LAK on r2SCAN geometries predicts that an O atom (bonded to 1 In, 1 Ga and 1 Zn; 3.56 Å from the defect) at interstitial H (charge +1; as a hydroxyl; nearest metals Ga at 2.4 Å, Ga at 2.5 Å, In at 2.7 Å, Ga at 2.8 Å and In at 3.5 Å) in low-density a-InGaZnO4 (ρ = 5.53 g/cm³) (remark: such values missed their lab check; a learned potential made the glass) has a ¹⁷O C_Q of 4.81 MHz.